First-principles data

1. a-In-Ga-O (cation ratio In:Ga = 2:1), O atom (bonded to 4 In at 2.16 to 2.23 Å), quenched, defect-free, sample ID 8: HSE06 on r2SCAN geometries (remark: such values missed their lab check; a learned potential made the glass) quadrupole coupling C_Q of ¹⁷O -3.85 MHz
2. AlF3, recoiling F atom, α-AlF3 structure, bonded to 2 Al, 176-atom cell at 0 K, kicked along [0.86 0.14 -1 0.32], 29° from pointing at a bonded neighbour, on a line that passes 0.9 Å from the Al atom 1.6 Å ahead, one trajectory after a recoil of 29.7 eV: r2SCAN molecular dynamics potential energy over the perfect crystal's (at 29.95 fs) 15.06 eV, potential energy over the perfect crystal's (at 46.52 fs) 18.37 eV, potential energy over the perfect crystal's (at 69.41 fs) 18.75 eV, potential energy over the perfect crystal's (at 101.11 fs) 17.33 eV, potential energy over the perfect crystal's (at 151.93 fs) 16.09 eV, potential energy over the perfect crystal's (at 226.25 fs) 14.08 eV
3. reaction Rh(acac)(cod)* + O* → Rh(acac)* + cyclo[CH(O)CH2CH2CHCHCH2CH2CH]* on Rh(211) precovered with 7.9 O per nm², 1.78 nm² cell, acac: acetylacetonate, cod: 1,5-cyclooctadiene: r2SCAN+rVV10//rev-vdW-DF2 (remark: the same calculation in rev-vdW-DF2 missed its lab check on clean surfaces' barriers; the surface itself rearranges; the layer rearranges into a higher form than its reference, and a lower one may exist; the barrier may be too high, as the path starts above the reactants' lowest state; the barrier may be too low, as DFT didn't follow the whole path; a lower path may have been missed; DFT didn't follow the whole path; the slab's lower magnetic state isn't used) activation barrier from the separately adsorbed reactants 3.12 eV
4. the reaction H2* + I* → HI* + H* on Sc/Si-terminated ScSi(010) (axes c < a < b): RPBE//rev-vdW-DF2 (remark: not checked against measurements) reaction energy (each species adsorbed separately) 1.92 eV
5. reaction Cu(dmap)* → Cu(CH3N(CH3)CH2C(CH3)O)* + H* on Al/Cu-terminated θ-CuAl2(101), dmap: 1-dimethylamino-2-propoxide: rev-vdW-DF2 (remark: this method missed its lab check; the barrier may be too low, as DFT didn't follow the whole path) activation barrier from the adsorbed reactant 1.71 eV
6. low quartz (SiO$_{2}$), (F$_\text{O}$–S$_\text{O}$) defect complex, net spin moment: 1 μB for charge 0, 0 μB for charge -1, metastable defect configuration for charge 0: r2SCAN (remark: it has rearranged away from the named sites; one charge is never the lowest (negative U); such energies were too low in their lab check) vertical photoionization energy (electron release from charge -1) 4.81 eV, vertical emission energy if radiative (hole capture at charge -1) 1.79 eV
7. an extra Ru atom in amorphous TeO2, charge -1, Fermi level at mid-gap, mean over cells' lowest sites: r2SCAN (remark: not checked against measurements; a learned potential made the glass) solution energy (against bulk Ru) 1.79 eV, solution energy (against a free Ru atom) -4.49 eV
8. AlAs, point defect Al$_\text{As}$, total magnetization (μB): 3 for q = +1, 2 for q = 0: HISS mass-weighted displacement ΔQ between the charge states (+1/0) 2.07 amu^½ Å, largest displacement of an atom between the charge states (+1/0) 0.16 Å
9. a free-standing (010) film of 6 cation layers cut from antipolar orthorhombic (Pbca) Hf0.5Zr0.5O2, indexed on a 10.0 × 5.2 × 5.1 Å cell, Hf and Zr in alternate planes, with 2 × (O replaced by NH) on each face per 51 Å² cell: r2SCAN on r2SCAN+rVV10 geometries (remark: not checked against measurements; sensitive to the arrangement of H) magnitude of the difference between its faces' vacuum levels 0.16 eV
10. GaAs, point defect Ti$_\text{i}$, defect charge +1, spin moment 3 μ$_{B}$, concentration 1·10²⁰ cm⁻³, neglecting scattering by free electrons and holes: r2SCAN + T-matrix and Boltzmann transport (remark: this method missed its lab check on dopants that give free carriers; the defect's scattering is probably a little low; leaves out scattering by the defect's spin or reorientation) mean phonon-defect scattering rate from the force-constant change alone (0.5 THz) 0.015 ns⁻¹, mean phonon-defect scattering rate from the force-constant change alone (1 THz) 0.30 ns⁻¹, mean phonon-defect scattering rate from the force-constant change alone (1.5 THz) 2.8 ns⁻¹, mean phonon-defect scattering rate from the force-constant change alone (2 THz) 41 ns⁻¹, mean phonon-defect scattering rate from the force-constant change alone (3 THz) 84 ns⁻¹, mean phonon-defect scattering rate from the force-constant change alone (4 THz) 36 ns⁻¹
11. Al-N bond breaking by HBr(aq) in AlN modeled as an Al(OH)$_{2}$(H$_{2}$O)-NH$_{2}$ cluster, microsolvated by 3 additional waters, 1 M etchant with its components preassociated, direct no-adduct channel other than the lowest identified: LC-ωPBE-D3(BJ)/SMD//B3LYP-D4 (remark: this method missed its lab check; the metal has fewer neighbors than in many solids, so may react far more easily than its film; the metal may hold too few waters; ωB97M-V's barriers on metals are below measured ones) Gibbs energy barrier at 25 °C (largest rise from the reactants or any minimum reached first) 55.5 kJ/mol
12. MIM structure with a monoclinic HfO$_{2}$(010) dielectric and TiN(001) electrodes, added O atom (bonded to 6 Ti at 2.18 to 2.21 Å; 4.2 Å into the electrode from the electrode's outer plane) at O on N's site (4.2 Å into the electrode from the electrode's outer plane) in a stack: PBEsol ΔSCF on r2SCAN geometries (remark: atoms' shifts narrowly missed their lab check; one small model of the interface; the stack has a lower, rebuilt form; the shift's zero is unsure by a few tenths of an eV; includes this model's interface dipole) core-level O 1s binding-energy shift (relative to the mean line 3 to 5.5 Å from the metal in the monoclinic HfO2(010) without the defect) 0.07 eV, initial-state part of the O 1s shift (relative to the mean line 3 to 5.5 Å from the metal in the monoclinic HfO2(010) without the defect) 0.85 eV, final-state (screening) part of the O 1s shift (relative to the mean line 3 to 5.5 Å from the metal in the monoclinic HfO2(010) without the defect) -0.78 eV
13. monoclinic HfO2 (P21/c), Co on Hf's site, charge -2, 3 unpaired electrons, no free-carrier scattering, 1e20 defects/cm³: r2SCAN + T-matrix and Boltzmann transport (remark: this method missed its lab check on dopants that give free carriers; the defect's scattering is probably a little low; leaves out scattering by the defect's spin or reorientation; the host's anharmonic force constants fit less well than usual) mean phonon-defect scattering rate from the force-constant change alone (1.5 THz) 5.5 ns⁻¹, mean phonon-defect scattering rate from the force-constant change alone (2 THz) 50 ns⁻¹, mean phonon-defect scattering rate from the force-constant change alone (3 THz) 83 ns⁻¹, mean phonon-defect scattering rate from the force-constant change alone (4 THz) 64 ns⁻¹, mean phonon-defect scattering rate from the force-constant change alone (6 THz) 79 ns⁻¹, mean phonon-defect scattering rate from the force-constant change alone (8 THz) 80 ns⁻¹
14. Ge(100)(2×1) with 0.5 ML OH and 0.5 ML H paired on each dimer, with OH confined to one side of the row, surface O atom (bonded to Ge, and to Sn of the adsorbate; level with the adsorbate-free surface's top heavy atom) beside the adsorbed product of the step O-H* + Sn(NMe2)4 → O-Sn(NMe2)3* + HNMe2, adsorbed at a surface density of 0.78 × 10¹⁴ per cm²: r2SCAN+rVV10 (remark: the product may have lower forms) bond length O-Ge 1.77 Å, bond length O-Sn (to the adsorbate) 1.96 Å
15. low-density amorphous InGaZnO$_{4}$ (4.75 g/cm³), O atom (neighbours In at 2.13 Å (which has 4 O), In at 2.13 Å (5 O), Zn at 2.17 Å (4 O), In at 2.27 Å (5 O); 2.28 Å from the defect) at an O vacancy (charge +2; the missing O was bonded to 3 In and 1 Ga; nearest metals In at 2.4 Å, In at 2.6 Å, Ga at 2.7 Å, In at 3.0 Å and Zn at 3.6 Å), smeared by 1 eV, energy axis anchored to the peak position measured for ZnO: r2SCAN with half a core hole (remark: such values missed their lab check; a learned potential made the glass; the structure isn't a minimum in HSE06; includes a lasting rearrangement of the glass) onset of the O K-edge absorption (where the cross-section reaches 0.25 Mb) 531.23 eV, centroid of the O K-edge absorption (over 528 to 548 eV) 538.24 eV, peak energy of the O K-edge absorption (1st of 3 peaks) 533.0 eV, peak energy of the O K-edge absorption (2nd of 3 peaks) 536.9 eV, peak energy of the O K-edge absorption (3rd of 3 peaks) 539.7 eV
16. elementary step (CH$_{3}$)$_{3}$CNH$_{2}$* → CH$_{3}$C(CH$_{2}$)(CH$_{3}$)NH$_{2}$* + H* on CO-covered Mo(110) with 10.7 preadsorbed CO per nm², 1.12 nm² of surface per periodic cell: optB88-vdW//rev-vdW-DF2 (remark: the same calculation in rev-vdW-DF2 missed its lab check on clean surfaces' barriers; any barrier to entering the layer is left out) energy of the transition state relative to the gas-phase reactant 0.49 eV